Relaxed structures from a DFT study of a C dangling bond (backed by three C) near the interface of SiO2 on diamond(111)

They can include metastable forms and reference structures, such as a clean host or a free molecule. Learned potentials proposed many of the starting structures, and made any amorphous part.

A reaction's end (C200H5O66Si24, net moment 1 μB), relaxed in r2SCAN:
295
Lattice="10.0686 0 0 1.2586 10.8996 0 0.5318 0.5294 20.6019" pbc="T T T"
C 0.137 0.129 0.697
C 2.666 0.126 0.712
C 5.168 0.11 0.665
C 7.689 0.123 0.689
C 1.392 2.315 0.709
C 3.913 2.31 0.678
C 6.429 2.302 0.682
C 8.965 2.306 0.732
C 2.64 4.502 0.725
C 5.167 4.494 0.695
C 7.697 4.477 0.692
C 10.203 4.483 0.749
C 8.932 6.642 0.732
C 1.378 6.658 0.68
C 3.898 6.686 0.721
C 6.424 6.676 0.707
C 5.167 8.845 0.731
C 7.676 8.832 0.706
C 10.198 8.839 0.675
C 2.66 8.853 0.684
C 2.656 1.581 1.212
C 5.169 1.574 1.17
C 7.69 1.574 1.215
C 10.21 1.579 1.223
C 1.386 3.766 1.247
C 3.911 3.765 1.211
C 6.426 3.759 1.2
C 8.953 3.761 1.245
C 2.641 5.949 1.21
C 5.164 5.945 1.236
C 7.677 5.93 1.212
C 10.2 5.927 1.241
C 1.394 8.119 1.183
C 3.911 8.13 1.227
C 6.419 8.121 1.228
C 8.938 8.111 1.214
C 2.655 10.301 1.23
C 5.174 10.293 1.216
C 7.685 10.294 1.218
C 10.204 10.294 1.19
C 5.168 1.577 2.739
C 1.393 8.119 2.745
C 10.203 10.293 2.746
C 2.655 1.582 2.759
C 7.685 1.575 2.756
C 10.208 1.578 2.763
C 1.395 3.758 2.776
C 3.911 3.76 2.757
C 6.426 3.758 2.752
C 8.941 3.758 2.774
C 2.644 5.945 2.759
C 5.166 5.94 2.768
C 7.679 5.932 2.76
C 10.204 5.941 2.772
C 3.904 8.124 2.764
C 6.428 8.118 2.765
C 8.944 8.118 2.758
C 2.653 10.299 2.764
C 5.174 10.304 2.759
C 7.685 10.298 2.758
C 8.945 0.848 3.267
C 1.395 0.854 3.276
C 3.913 0.855 3.269
C 6.426 0.852 3.267
C 2.653 3.033 3.279
C 5.168 3.03 3.264
C 7.683 3.03 3.274
C 10.203 3.03 3.284
C 1.393 5.214 3.284
C 3.906 5.214 3.273
C 6.423 5.21 3.275
C 8.941 5.212 3.281
C 2.648 7.395 3.273
C 5.165 7.395 3.278
C 7.684 7.39 3.273
C 10.204 7.394 3.272
C 1.392 9.571 3.266
C 3.912 9.575 3.277
C 6.428 9.573 3.276
C 8.945 9.571 3.269
C 8.943 0.848 4.81
C 1.394 0.853 4.816
C 3.912 0.855 4.815
C 6.425 0.852 4.812
C 2.653 3.032 4.821
C 5.167 3.03 4.814
C 7.682 3.029 4.815
C 10.202 3.03 4.82
C 1.394 5.214 4.821
C 3.907 5.212 4.815
C 6.424 5.21 4.814
C 8.942 5.213 4.817
C 2.649 7.394 4.814
C 5.167 7.393 4.816
C 7.686 7.392 4.814
C 10.205 7.395 4.815
C 1.392 9.571 4.81
C 3.911 9.575 4.816
C 6.428 9.574 4.815
C 8.946 9.572 4.813
C 1.393 2.305 5.333
C 3.909 2.307 5.335
C 6.425 2.303 5.33
C 8.941 2.3 5.327
C 2.652 4.487 5.335
C 5.165 4.484 5.327
C 7.682 4.485 5.326
C 10.203 4.486 5.329
C 1.395 6.668 5.332
C 3.908 6.664 5.329
C 6.425 6.667 5.326
C 8.945 6.666 5.327
C 2.649 8.847 5.326
C 5.17 8.847 5.328
C 7.687 8.847 5.326
C 10.205 8.846 5.329
C 3.911 11.028 5.33
C 6.428 11.027 5.329
C 8.943 11.025 5.328
C 11.46 11.024 5.325
C 1.391 2.304 6.874
C 3.907 2.307 6.883
C 6.424 2.303 6.874
C 8.94 2.299 6.869
C 2.652 4.487 6.879
C 5.165 4.484 6.871
C 7.683 4.485 6.862
C 10.203 4.486 6.865
C 1.397 6.668 6.875
C 3.909 6.664 6.872
C 6.427 6.668 6.866
C 8.946 6.665 6.866
C 2.65 8.846 6.866
C 5.171 8.848 6.865
C 7.688 8.848 6.867
C 10.207 8.844 6.873
C 3.909 11.028 6.871
C 6.426 11.027 6.871
C 8.942 11.024 6.875
C 11.46 11.024 6.867
C 2.645 1.58 7.397
C 5.165 1.579 7.393
C 7.68 1.574 7.395
C 10.2 1.575 7.385
C 1.392 3.76 7.383
C 3.907 3.761 7.4
C 6.425 3.759 7.378
C 8.941 3.753 7.365
C 2.65 5.941 7.398
C 5.171 5.936 7.383
C 7.68 5.941 7.372
C 10.209 5.941 7.376
C 1.398 8.117 7.395
C 3.908 8.119 7.373
C 6.435 8.125 7.381
C 8.946 8.118 7.377
C 2.648 10.301 7.38
C 5.17 10.3 7.38
C 7.683 10.301 7.39
C 10.203 10.297 7.386
C 5.16 1.58 8.94
C 10.197 1.578 8.93
C 1.388 3.761 8.917
C 6.428 3.76 8.913
C 8.941 3.765 8.908
C 5.178 5.941 8.925
C 7.693 5.935 8.93
C 10.199 5.934 8.933
C 3.913 8.13 8.9
C 6.439 8.125 8.926
C 8.948 8.114 8.91
C 2.656 10.293 8.918
C 5.159 10.296 8.914
C 7.682 10.3 8.942
C 10.202 10.295 8.928
C 2.642 1.579 8.951
C 7.681 1.578 8.951
C 3.906 3.762 8.957
C 2.648 5.941 8.957
C 1.4 8.113 8.955
C 8.944 5.209 9.306
C 3.89 0.849 9.443
C 5.163 3.033 9.45
C 7.696 3.037 9.432
C 10.186 3.034 9.421
C 6.439 5.215 9.447
C 5.185 7.412 9.397
C 7.692 7.382 9.445
C 10.207 7.38 9.447
C 1.4 9.564 9.447
C 3.91 9.572 9.405
C 8.943 9.571 9.434
C 1.387 0.844 9.457
C 6.419 0.854 9.472
C 8.936 0.851 9.452
C 2.642 3.034 9.469
C 1.381 5.212 9.461
C 3.914 5.217 9.459
C 2.668 7.402 9.467
C 6.417 9.575 9.456
H 3.91 9.565 10.489
O 3.828 0.827 10.847
O 10.129 3.049 10.819
O 7.748 3.058 10.833
O 5.23 7.476 10.777
O 8.946 9.573 10.844
O 1.398 0.81 10.886
O 8.917 0.845 10.859
O 6.403 0.855 10.9
O 2.627 3.039 10.886
O 5.163 3.03 10.863
O 1.326 5.22 10.885
O 3.934 5.231 10.883
O 6.486 5.218 10.876
O 7.709 7.337 10.861
O 10.213 7.333 10.858
O 2.718 7.456 10.9
O 1.438 9.537 10.863
O 6.369 9.573 10.887
Si 1.321 3.734 11.525
Si 6.465 3.726 11.504
Si 4.031 6.722 11.496
Si 8.966 8.108 11.504
Si 11.423 11 11.536
Si 6.357 11.051 11.553
H 8.956 5.313 12.141
H 8.941 5.172 12.871
O 4.456 6.794 13.024
O 1.105 3.605 13.095
O 6.523 3.598 13.087
O 9.016 8.277 13.085
O 11.334 10.937 13.128
O 6.188 11.098 13.153
O 7.159 6.801 14.107
Si 5.539 6.567 14.204
Si 5.831 3.627 14.546
Si 8.478 7.71 14.489
Si 4.9 0.786 14.676
O 4.759 2.414 14.672
Si 0.841 3.32 14.655
O 5.155 5.077 14.716
Si 11.506 11.139 14.723
O 0.758 1.735 14.963
O 9.508 3.917 15.217
O 9.743 6.936 15.179
O 6.361 0.556 15.296
O 2.106 4.057 15.339
O 5.102 7.645 15.294
O 2.563 10.125 15.288
O 8.174 8.938 15.513
O 10.124 10.824 15.51
O 5.027 10.956 15.59
O 6.973 3.594 15.675
Si 8.628 10.428 16
Si 8.34 4.117 16.326
Si 3.762 10.271 16.363
O 3.183 6.293 16.523
Si 2.364 4.91 16.681
Si 9.841 6.463 16.737
Si 4.403 7.339 16.7
O 8.41 5.668 16.872
O 3.988 8.841 17.109
O 10.955 5.364 17.17
O 10.257 7.762 17.645
O 8.427 10.611 17.601
O 3.272 11.157 17.634
O 8.471 3.245 17.675
O 3.105 3.857 17.667
O 5.512 6.658 17.668
Si 8.291 3.491 19.241
Si 3.179 3.619 19.245
Si 10.629 7.862 19.22
Si 8.258 10.773 19.189
Si 3.207 10.897 19.22
Si 5.67 6.532 19.251
O 5.686 0.579 19.835
O 1.868 7.139 19.847
O 10.712 9.353 19.84
O 0.664 0.674 19.893
O 3.244 0.651 19.907
O 8.233 0.652 19.875
O 6.968 2.821 19.869
O 9.565 2.845 19.943
O 1.898 2.887 19.89
O 4.45 2.854 19.86
O 5.693 5.041 19.867
O 8.28 4.992 19.863
O 3.127 5.073 19.925
O 9.432 7.1 19.943
O 4.42 7.276 19.922
O 6.944 7.258 19.893
O 8.179 9.326 19.894
O 3.24 9.4 19.857
H 5.699 9.372 20.248
H 10.734 5.008 20.266

A reaction's end (C200H5O66Si24, net moment 1 μB), relaxed in r2SCAN:
295
Lattice="10.0686 0 0 1.2586 10.8996 0 0.5318 0.5294 20.6019" pbc="T T T"
C 0.137 0.129 0.697
C 2.666 0.126 0.712
C 5.168 0.11 0.665
C 7.689 0.123 0.689
C 1.392 2.315 0.709
C 3.913 2.31 0.678
C 6.429 2.302 0.683
C 8.964 2.306 0.732
C 2.64 4.502 0.726
C 5.167 4.494 0.696
C 7.696 4.477 0.693
C 10.202 4.483 0.749
C 8.932 6.641 0.732
C 1.377 6.658 0.681
C 3.898 6.686 0.722
C 6.424 6.676 0.708
C 5.167 8.844 0.732
C 7.676 8.832 0.706
C 10.198 8.839 0.676
C 2.66 8.853 0.684
C 2.656 1.581 1.212
C 5.169 1.574 1.171
C 7.69 1.574 1.216
C 10.21 1.579 1.223
C 1.385 3.766 1.247
C 3.911 3.765 1.212
C 6.426 3.759 1.2
C 8.953 3.761 1.245
C 2.641 5.949 1.211
C 5.164 5.945 1.236
C 7.677 5.93 1.213
C 10.199 5.927 1.242
C 1.394 8.119 1.183
C 3.91 8.13 1.227
C 6.419 8.121 1.229
C 8.938 8.111 1.215
C 2.655 10.3 1.23
C 5.174 10.293 1.216
C 7.685 10.294 1.218
C 10.203 10.294 1.19
C 5.168 1.577 2.739
C 1.393 8.119 2.746
C 10.203 10.294 2.746
C 2.655 1.582 2.759
C 7.685 1.575 2.756
C 10.208 1.578 2.763
C 1.394 3.758 2.776
C 3.911 3.76 2.757
C 6.426 3.758 2.753
C 8.941 3.758 2.774
C 2.644 5.945 2.76
C 5.166 5.94 2.768
C 7.679 5.932 2.761
C 10.204 5.94 2.772
C 3.904 8.124 2.765
C 6.428 8.118 2.766
C 8.944 8.118 2.758
C 2.653 10.299 2.764
C 5.174 10.304 2.759
C 7.685 10.298 2.758
C 8.945 0.849 3.267
C 1.395 0.854 3.276
C 3.913 0.855 3.269
C 6.426 0.852 3.267
C 2.653 3.033 3.279
C 5.168 3.03 3.264
C 7.682 3.03 3.275
C 10.202 3.031 3.285
C 1.392 5.214 3.285
C 3.906 5.214 3.273
C 6.423 5.21 3.276
C 8.941 5.212 3.282
C 2.648 7.395 3.273
C 5.165 7.395 3.279
C 7.684 7.39 3.274
C 10.204 7.394 3.273
C 1.392 9.571 3.266
C 3.912 9.575 3.277
C 6.428 9.573 3.276
C 8.945 9.571 3.269
C 8.943 0.849 4.811
C 1.394 0.853 4.816
C 3.912 0.855 4.815
C 6.425 0.853 4.812
C 2.653 3.032 4.821
C 5.167 3.03 4.814
C 7.682 3.029 4.816
C 10.202 3.03 4.821
C 1.394 5.214 4.822
C 3.907 5.212 4.815
C 6.424 5.21 4.815
C 8.942 5.213 4.817
C 2.649 7.393 4.815
C 5.167 7.393 4.817
C 7.686 7.391 4.815
C 10.205 7.394 4.816
C 1.392 9.571 4.81
C 3.911 9.575 4.816
C 6.428 9.574 4.815
C 8.946 9.572 4.813
C 1.393 2.305 5.333
C 3.909 2.306 5.335
C 6.425 2.303 5.33
C 8.941 2.301 5.329
C 2.652 4.487 5.335
C 5.165 4.484 5.328
C 7.682 4.485 5.327
C 10.202 4.486 5.33
C 1.394 6.668 5.333
C 3.907 6.664 5.329
C 6.426 6.666 5.328
C 8.944 6.666 5.329
C 2.649 8.847 5.326
C 5.17 8.847 5.328
C 7.687 8.847 5.326
C 10.205 8.845 5.329
C 3.91 11.028 5.33
C 6.428 11.027 5.329
C 8.943 11.025 5.328
C 11.46 11.025 5.325
C 1.391 2.304 6.874
C 3.907 2.307 6.883
C 6.424 2.303 6.874
C 8.94 2.301 6.87
C 2.652 4.487 6.879
C 5.165 4.484 6.871
C 7.683 4.486 6.863
C 10.202 4.486 6.866
C 1.395 6.667 6.876
C 3.909 6.664 6.872
C 6.429 6.667 6.868
C 8.946 6.665 6.867
C 2.65 8.846 6.866
C 5.171 8.848 6.865
C 7.688 8.848 6.867
C 10.206 8.844 6.873
C 3.909 11.028 6.871
C 6.426 11.027 6.871
C 8.942 11.024 6.874
C 11.46 11.024 6.866
C 2.645 1.58 7.397
C 5.165 1.579 7.393
C 7.68 1.574 7.394
C 10.2 1.575 7.385
C 1.392 3.76 7.382
C 3.906 3.761 7.399
C 6.424 3.759 7.378
C 8.941 3.756 7.372
C 2.65 5.941 7.398
C 5.171 5.936 7.383
C 7.683 5.94 7.379
C 10.207 5.939 7.383
C 1.398 8.117 7.395
C 3.908 8.119 7.372
C 6.435 8.125 7.381
C 8.946 8.117 7.377
C 2.647 10.301 7.38
C 5.17 10.3 7.379
C 7.683 10.301 7.389
C 10.203 10.297 7.385
C 5.16 1.58 8.939
C 10.197 1.577 8.929
C 1.388 3.76 8.916
C 6.427 3.76 8.912
C 8.941 3.765 8.9
C 5.177 5.941 8.925
C 7.693 5.935 8.921
C 10.199 5.934 8.922
C 3.913 8.131 8.899
C 6.438 8.125 8.925
C 8.947 8.115 8.909
C 2.656 10.293 8.918
C 5.159 10.296 8.914
C 7.682 10.3 8.941
C 10.201 10.295 8.927
C 2.642 1.579 8.951
C 7.68 1.577 8.95
C 3.905 3.762 8.957
C 2.649 5.942 8.956
C 1.401 8.114 8.954
C 3.89 0.848 9.443
C 5.162 3.032 9.448
C 7.697 3.036 9.428
C 10.185 3.034 9.417
C 6.439 5.216 9.444
C 8.944 5.209 9.406
C 5.185 7.412 9.396
C 7.691 7.382 9.441
C 10.209 7.379 9.443
C 1.4 9.564 9.446
C 3.91 9.572 9.405
C 8.943 9.572 9.433
C 1.387 0.844 9.457
C 6.419 0.854 9.471
C 8.936 0.851 9.451
C 2.642 3.034 9.467
C 1.381 5.214 9.456
C 3.914 5.217 9.459
C 2.668 7.402 9.466
C 6.417 9.575 9.455
H 8.942 5.2 10.493
H 3.91 9.565 10.489
O 3.828 0.826 10.847
O 10.13 3.05 10.817
O 7.747 3.057 10.832
O 5.231 7.475 10.776
O 8.946 9.575 10.844
O 1.398 0.81 10.886
O 8.916 0.846 10.858
O 6.402 0.856 10.899
O 2.629 3.038 10.887
O 5.16 3.028 10.863
O 1.327 5.22 10.883
O 3.934 5.232 10.884
O 6.486 5.216 10.876
O 7.709 7.337 10.86
O 10.213 7.333 10.855
O 2.718 7.456 10.9
O 1.437 9.537 10.863
O 6.37 9.572 10.886
Si 1.323 3.734 11.523
Si 6.461 3.721 11.502
Si 4.031 6.724 11.495
Si 8.967 8.111 11.502
Si 11.422 10.999 11.534
Si 6.357 11.049 11.552
H 8.957 5.292 12.543
O 4.458 6.802 13.024
O 1.087 3.625 13.091
O 6.533 3.597 13.086
O 9.021 8.274 13.083
O 11.331 10.934 13.126
O 6.189 11.095 13.152
O 7.167 6.792 14.096
Si 5.544 6.565 14.198
Si 5.835 3.626 14.543
Si 8.482 7.706 14.487
Si 4.902 0.785 14.675
O 4.763 2.413 14.666
Si 0.834 3.326 14.653
O 5.155 5.075 14.703
Si 11.504 11.14 14.72
O 0.753 1.739 14.951
O 9.504 3.921 15.219
O 9.748 6.935 15.179
O 6.362 0.555 15.297
O 2.104 4.054 15.337
O 5.119 7.641 15.295
O 2.563 10.13 15.286
O 8.174 8.936 15.509
O 10.123 10.823 15.51
O 5.028 10.957 15.589
O 6.97 3.599 15.677
Si 8.628 10.425 16
Si 8.338 4.121 16.328
Si 3.762 10.27 16.361
O 3.189 6.289 16.512
Si 2.366 4.909 16.677
Si 9.844 6.465 16.737
Si 4.408 7.336 16.695
O 8.411 5.672 16.874
O 3.987 8.838 17.101
O 10.959 5.366 17.169
O 10.258 7.764 17.645
O 8.427 10.607 17.601
O 3.273 11.154 17.634
O 8.469 3.248 17.675
O 3.106 3.857 17.666
O 5.511 6.655 17.669
Si 8.29 3.492 19.242
Si 3.179 3.62 19.245
Si 10.63 7.862 19.22
Si 8.258 10.772 19.189
Si 3.207 10.897 19.22
Si 5.669 6.532 19.252
O 5.686 0.579 19.835
O 1.868 7.139 19.847
O 10.712 9.353 19.841
O 0.664 0.674 19.893
O 3.244 0.651 19.907
O 8.233 0.651 19.874
O 6.968 2.821 19.869
O 9.565 2.845 19.943
O 1.897 2.887 19.89
O 4.45 2.854 19.86
O 5.693 5.041 19.868
O 8.28 4.993 19.864
O 3.127 5.073 19.925
O 9.432 7.101 19.943
O 4.419 7.276 19.922
O 6.943 7.258 19.894
O 8.179 9.326 19.895
O 3.24 9.399 19.857
H 5.699 9.372 20.248
H 10.734 5.009 20.267

A reaction's end (C200H5O66Si24, net moment 1 μB), relaxed in HSE06:
295
Lattice="10.0686 0 0 1.2586 10.8996 0 0.5318 0.5294 20.6019" pbc="T T T"
C 0.137 0.128 0.711
C 2.665 0.126 0.729
C 5.169 0.109 0.679
C 7.687 0.122 0.703
C 1.391 2.316 0.727
C 3.91 2.311 0.694
C 6.428 2.303 0.698
C 8.962 2.307 0.746
C 2.639 4.501 0.744
C 5.165 4.496 0.711
C 7.695 4.477 0.709
C 1.375 6.657 0.699
C 3.897 6.686 0.742
C 6.421 6.676 0.726
C 7.675 8.833 0.721
C 10.197 8.836 0.691
C 2.66 8.853 0.701
C 10.201 4.483 0.771
C 8.931 6.641 0.751
C 5.166 8.844 0.753
C 2.655 1.581 1.228
C 5.168 1.574 1.185
C 7.689 1.574 1.229
C 10.209 1.579 1.236
C 3.91 3.765 1.228
C 6.424 3.759 1.216
C 2.639 5.949 1.229
C 7.675 5.93 1.23
C 1.393 8.118 1.2
C 3.909 8.13 1.245
C 6.419 8.121 1.246
C 8.937 8.111 1.23
C 2.654 10.3 1.245
C 5.174 10.293 1.232
C 7.685 10.294 1.232
C 10.203 10.293 1.204
C 1.385 3.765 1.265
C 8.951 3.76 1.261
C 5.162 5.946 1.253
C 10.198 5.928 1.26
C 5.168 1.577 2.748
C 2.654 1.582 2.769
C 7.684 1.575 2.765
C 10.207 1.577 2.772
C 1.393 3.758 2.788
C 3.91 3.76 2.767
C 6.424 3.758 2.762
C 8.94 3.757 2.784
C 2.643 5.945 2.771
C 5.165 5.94 2.779
C 7.678 5.932 2.771
C 10.203 5.94 2.784
C 1.392 8.119 2.756
C 3.903 8.124 2.776
C 6.428 8.118 2.776
C 8.943 8.118 2.768
C 2.652 10.299 2.774
C 5.173 10.304 2.77
C 7.684 10.298 2.767
C 10.202 10.293 2.754
C 8.944 0.848 3.274
C 1.395 0.853 3.284
C 3.912 0.855 3.277
C 6.425 0.852 3.273
C 2.653 3.033 3.288
C 5.167 3.03 3.272
C 7.681 3.029 3.282
C 10.202 3.03 3.292
C 1.391 5.214 3.293
C 3.905 5.213 3.282
C 6.422 5.209 3.284
C 8.94 5.211 3.289
C 2.647 7.395 3.282
C 5.165 7.395 3.286
C 7.683 7.39 3.282
C 10.203 7.394 3.281
C 1.391 9.571 3.273
C 3.911 9.576 3.285
C 6.427 9.573 3.283
C 8.944 9.571 3.276
C 8.943 0.848 4.812
C 1.393 0.853 4.818
C 3.911 0.856 4.818
C 6.425 0.852 4.814
C 2.653 3.032 4.824
C 5.167 3.029 4.816
C 7.681 3.029 4.817
C 10.201 3.029 4.823
C 1.394 5.214 4.824
C 3.906 5.212 4.818
C 6.423 5.21 4.817
C 8.942 5.212 4.819
C 2.649 7.394 4.817
C 5.166 7.393 4.819
C 7.686 7.391 4.816
C 10.204 7.394 4.818
C 1.391 9.571 4.812
C 3.91 9.575 4.819
C 6.428 9.574 4.817
C 8.945 9.572 4.815
C 1.393 2.304 5.334
C 3.909 2.306 5.336
C 6.424 2.303 5.33
C 8.94 2.3 5.327
C 2.652 4.487 5.336
C 5.164 4.483 5.328
C 7.682 4.484 5.326
C 10.202 4.485 5.329
C 1.394 6.668 5.333
C 3.907 6.664 5.33
C 6.425 6.666 5.327
C 8.944 6.666 5.327
C 2.649 8.847 5.326
C 5.169 8.847 5.328
C 7.687 8.847 5.326
C 10.205 8.845 5.329
C 3.91 11.029 5.33
C 6.428 11.027 5.329
C 8.942 11.024 5.327
C 11.46 11.024 5.325
C 1.391 2.304 6.87
C 3.907 2.307 6.878
C 6.424 2.302 6.869
C 8.94 2.298 6.863
C 2.652 4.487 6.874
C 5.165 4.484 6.866
C 7.683 4.484 6.856
C 10.203 4.485 6.859
C 1.397 6.668 6.869
C 3.909 6.664 6.866
C 6.427 6.668 6.861
C 8.946 6.665 6.86
C 2.65 8.846 6.861
C 5.171 8.848 6.86
C 7.688 8.848 6.861
C 10.207 8.844 6.867
C 3.909 11.028 6.866
C 6.427 11.027 6.865
C 8.942 11.024 6.868
C 11.46 11.024 6.861
C 2.645 1.58 7.391
C 5.165 1.578 7.386
C 7.68 1.573 7.387
C 10.2 1.575 7.378
C 1.392 3.76 7.375
C 3.906 3.761 7.393
C 6.425 3.758 7.37
C 8.942 3.752 7.357
C 2.651 5.941 7.391
C 5.171 5.936 7.375
C 7.68 5.941 7.364
C 10.209 5.941 7.368
C 1.398 8.117 7.388
C 3.908 8.118 7.364
C 6.435 8.126 7.373
C 8.947 8.117 7.369
C 2.647 10.301 7.372
C 5.17 10.301 7.371
C 7.683 10.3 7.382
C 10.203 10.297 7.378
C 2.641 1.579 8.94
C 5.16 1.58 8.926
C 7.681 1.576 8.937
C 10.197 1.577 8.918
C 1.388 3.76 8.905
C 3.906 3.762 8.944
C 6.428 3.76 8.898
C 8.942 3.763 8.893
C 2.649 5.941 8.943
C 5.179 5.94 8.912
C 7.692 5.935 8.914
C 10.2 5.934 8.916
C 1.401 8.113 8.941
C 3.914 8.13 8.886
C 6.439 8.125 8.912
C 8.948 8.114 8.897
C 2.655 10.293 8.903
C 5.16 10.296 8.9
C 7.682 10.3 8.928
C 10.202 10.294 8.915
C 8.945 5.209 9.284
C 1.387 0.843 9.445
C 3.891 0.848 9.429
C 8.937 0.849 9.438
C 5.164 3.033 9.435
C 7.696 3.036 9.415
C 10.187 3.035 9.409
C 1.381 5.212 9.446
C 3.915 5.218 9.447
C 6.44 5.213 9.433
C 5.186 7.412 9.381
C 7.694 7.382 9.43
C 10.207 7.379 9.432
C 1.4 9.564 9.432
C 3.91 9.571 9.386
C 6.417 9.576 9.442
C 8.944 9.57 9.421
C 6.418 0.853 9.457
C 2.641 3.035 9.456
C 2.67 7.402 9.453
H 3.91 9.565 10.47
O 3.831 0.826 10.826
O 8.921 0.841 10.837
O 5.167 3.03 10.839
O 7.749 3.056 10.806
O 10.133 3.052 10.8
O 7.713 7.338 10.836
O 10.211 7.333 10.833
O 5.231 7.476 10.754
O 1.438 9.538 10.838
O 8.946 9.569 10.822
O 1.395 0.806 10.863
O 6.399 0.853 10.874
O 2.623 3.042 10.865
O 1.327 5.219 10.86
O 3.937 5.237 10.861
O 6.488 5.211 10.851
O 2.725 7.455 10.876
O 6.369 9.578 10.863
Si 1.321 3.739 11.508
Si 6.469 3.72 11.48
Si 4.037 6.725 11.478
Si 8.967 8.106 11.484
Si 11.423 10.995 11.517
Si 6.357 11.052 11.534
H 8.963 5.309 12.148
H 8.932 5.168 12.878
O 4.47 6.808 13.005
O 1.11 3.633 13.082
O 6.538 3.579 13.06
O 9.022 8.27 13.065
O 11.333 10.922 13.109
O 6.195 11.104 13.137
O 7.168 6.821 14.094
Si 5.552 6.569 14.184
Si 5.855 3.62 14.521
Si 8.486 7.724 14.477
Si 0.846 3.325 14.639
Si 4.888 0.786 14.664
O 4.777 2.415 14.653
O 5.183 5.071 14.67
Si 11.489 11.146 14.703
O 0.748 1.739 14.917
O 9.524 3.915 15.228
O 9.747 6.957 15.181
O 6.328 0.546 15.321
O 2.117 4.03 15.344
O 5.118 7.621 15.295
O 2.532 10.14 15.302
O 8.188 8.951 15.501
O 10.102 10.856 15.492
O 4.995 10.966 15.563
O 6.994 3.598 15.653
Si 8.621 10.437 16.008
Si 8.35 4.119 16.329
Si 3.747 10.273 16.358
O 3.211 6.263 16.513
Si 2.371 4.895 16.677
Si 9.85 6.471 16.732
Si 4.41 7.329 16.695
O 8.425 5.67 16.863
O 10.969 5.376 17.145
O 3.975 8.831 17.075
O 8.434 10.608 17.615
O 8.453 3.265 17.691
O 3.087 3.854 17.691
O 5.505 6.677 17.695
O 10.259 7.75 17.669
O 3.286 11.138 17.654
Si 10.626 7.856 19.244
Si 8.259 10.771 19.207
Si 3.211 10.893 19.241
Si 8.286 3.496 19.261
Si 3.172 3.621 19.269
Si 5.664 6.539 19.276
O 3.243 0.649 19.932
O 5.69 0.576 19.859
O 8.23 0.648 19.898
O 0.669 0.671 19.915
O 6.968 2.824 19.894
O 1.897 2.888 19.919
O 4.442 2.858 19.885
O 5.69 5.049 19.894
O 8.277 4.99 19.893
O 1.862 7.139 19.878
O 6.937 7.259 19.921
O 8.178 9.328 19.918
O 10.711 9.345 19.868
O 3.241 9.402 19.884
O 9.559 2.848 19.963
O 3.124 5.071 19.952
O 9.43 7.099 19.971
O 4.417 7.276 19.952
H 10.734 5.009 20.289
H 5.698 9.371 20.271
